DFT results

CaMg2AsBi (space group P3m1) / DFT-PBEsol / formation enthalpy -0.72 eV atom⁻¹
Sr3HfTi2O9 (space group P4/mmm) / DFT-PBE / formation enthalpy -3.17 eV atom⁻¹
ScLuAl2O6 (space group P-3m1) / DFT-PBE / formation enthalpy -3.24 eV atom⁻¹
Ge2BiSbSe5 (space group Cm) / PET-OMat-S (machine-learned potential) / formation enthalpy -0.24 eV atom⁻¹
In2GaAlSe6 (space group R3) / SevenNet-l3i5 (machine-learned potential) / formation enthalpy -0.50 eV atom⁻¹
SnReS4 (space group P-6m2) / DFT (LDA) (remark: doubtful: it includes the strain energy of another functional's geometry) / formation enthalpy -0.30 eV atom⁻¹
GeSn2N4 (space group Pm) / DFT-PBEsol (remark: doubtful) / formation enthalpy 0.14 eV atom⁻¹
Ta2Nb5P7 (space group C2/m) / DFT-PBEsol / formation enthalpy -0.68 eV atom⁻¹
Ba3Mn2O5F2 (space group I4/mmm) / PBE+U / formation enthalpy -2.94 eV atom⁻¹
TiSn4S8Se2 (space group P3m1) / PBE+D3(BJ) / formation enthalpy -0.64 eV atom⁻¹
HfNbO4 (space group R-3m) / DFT-PBE (remark: doubtful: it includes the strain energy of another functional's geometry) / formation enthalpy -2.89 eV atom⁻¹
TiWO5 (space group I4mm) / vdW-DF-cx / formation enthalpy -2.51 eV atom⁻¹